Simulation summary

formula, system, functional, remark, result
unpassivated Co(0001) surface, "reaction OMe* → O* + CH3* (ligand's decomposition on a metal; following MeOH → OMe* + H), 0.84 nm² simulation cell", transition-state theory on r²SCAN+rVV10, not checked against measurements, "log10 of the rate coefficient for crossing the barrier, in s⁻¹, at 100 °C -6.8; log10 of the rate coefficient for crossing the barrier, in s⁻¹, at 200 °C -2.6; log10 of the rate coefficient for crossing the barrier, in s⁻¹, at 300 °C 0.2; log10 of the rate coefficient for crossing the barrier, in s⁻¹, at 400 °C 2.2"
amorphous SiO2 with 4.1 F per nm², "ligand transfer F* + Al(C2H5)3 → C2H5* + AlF(C2H5)2, which hands C2H5 to a top Si atom (originally bonded to 3 O and 1 F), 1.45 nm² cell", transition-state theory on HSE06-D3(BJ)//r²SCAN+rVV10, "r2SCAN+rVV10 missed its lab check on barriers; a higher saddle may lie on the way; one patch of a glass that a learned potential made; the surface is metastable, as it has a lower form", log10 of the first-order rate constant in s⁻¹ for reaction of the adsorbed reactant at 150 °C 0.5; log10 of the first-order rate constant in s⁻¹ for reaction of the adsorbed reactant at 250 °C 2.7; log10 of the first-order rate constant in s⁻¹ for reaction of the adsorbed reactant at 350 °C 4.2
otherwise clean GaP(110), "reaction AsH2* → AsH* + H* (decomposition of an adsorbed fragment; the group's H moves to a surface P atom that is three or more bonds from its site, and its As atom bonds to a surface P atom that is three or more bonds from its site) at two bonded surface atoms (Ga-AsH2 and P-H), computational cell spanning 1.25 nm^2", transition-state theory on HSE06-D3(BJ)//r²SCAN+rVV10, r2SCAN+rVV10 missed its lab check on barriers; its electronic state is in doubt; the saddle may be that of another motion, log_10 of the elementary rate constant k in s⁻¹ for passage over the barrier at T = 400 °C 1.5; log_10 of the elementary rate constant k in s⁻¹ for passage over the barrier at T = 550 °C 3.6; log_10 of the elementary rate constant k in s⁻¹ for passage over the barrier at T = 700 °C 5.0
"Ge(111), with one H on each top Ge atom", "etch step (*Ge)GeCl3 → *GeCl + GeCl2(g) (GeCl2 leaving), 1.25 nm² cell", transition-state theory on HSE06-D3(BJ)//r²SCAN+rVV10, r2SCAN+rVV10 missed its lab check on barriers, "log10 rate constant for passage through the transition state (s⁻¹, T = 25 °C) -7.8; log10 rate constant for passage through the transition state (s⁻¹, T = 250 °C) 1.1; log10 rate constant for passage through the transition state (s⁻¹, T = 600 °C) 5.8"
"NH2/NH-terminated β-Si3N4(0001) (6.0 and 6.0 nm⁻², respectively)", "reaction Al-N-H* + AlCl3 → Al-N-AlCl2* + HCl (next cycle's ligand exchange; following N-H* + AlMe3 → N-AlMe2* + CH4 and then N-AlMe2* + NH3 → N-AlMe(NH2)* + CH4 and then N-AlMe(NH2)* + NH3 → N-Al(NH2)2* + CH4; the grafted Al is bonded to one N and two NH2 of the surface), computational cell spanning 1.50 nm^2", transition-state theory on RPBE//r²SCAN+rVV10, r2SCAN+rVV10 missed its lab check on barriers; the products lie above the transition state, log10 of the first-order rate constant in s⁻¹ for barrier crossing from the adsorbed state at 100 °C 0.1; log10 of the first-order rate constant in s⁻¹ for barrier crossing from the adsorbed state at 200 °C 2.7; log10 of the first-order rate constant in s⁻¹ for barrier crossing from the adsorbed state at 300 °C 4.3; log10 of the first-order rate constant in s⁻¹ for barrier crossing from the adsorbed state at 400 °C 5.5
bare α-Al2O3(0001), "reaction SiH(NMe2)3 → SiH(NMe2)2* + NMe2* (dissociative adsorption), 1.37 nm² cell", transition-state theory on r²SCAN+rVV10, this method missed its lab check on barriers, log10 of the first-order rate constant in s⁻¹ for barrier crossing from the adsorbed state at 100 °C 5.5; log10 of the first-order rate constant in s⁻¹ for barrier crossing from the adsorbed state at 200 °C 7.0; log10 of the first-order rate constant in s⁻¹ for barrier crossing from the adsorbed state at 300 °C 8.0; log10 of the first-order rate constant in s⁻¹ for barrier crossing from the adsorbed state at 400 °C 8.7
otherwise clean GaAs(001) surface in its c(4×4)α reconstruction, "reaction C2H5* + H* → C2H6(g) (recombinative desorption) at the two atoms of one dimer (Ga-C2H5 and As-H), dimer at the centre of its block, simulation cell of 1.28 nm²", transition-state theory on r²SCAN+rVV10, this method missed its lab check on barriers; the surface rearranged as it relaxed, "log10 of the rate coefficient for crossing the barrier, in s⁻¹, at 400 °C 2.6; log10 of the rate coefficient for crossing the barrier, in s⁻¹, at 550 °C 4.5; log10 of the rate coefficient for crossing the barrier, in s⁻¹, at 700 °C 5.8"
"(001) surface of monoclinic HfO2, hydroxylated with 7.6 bridging OH per nm²", "reaction O-H* + O-ZnEt* → (O)2Zn* + C2H6 (later ligand exchange; following O-H* + ZnEt2 → O-ZnEt* + C2H6; the grafted Zn is bonded to two O and one OH of the surface), computational cell spanning 1.06 nm^2", transition-state theory on r²SCAN+rVV10, this method missed its lab check on barriers, log_10 of the elementary rate constant k in s⁻¹ for passage over the barrier at T = 100 °C -9.0; log_10 of the elementary rate constant k in s⁻¹ for passage over the barrier at T = 200 °C -4.4; log_10 of the elementary rate constant k in s⁻¹ for passage over the barrier at T = 300 °C -1.5; log_10 of the elementary rate constant k in s⁻¹ for passage over the barrier at T = 400 °C 0.6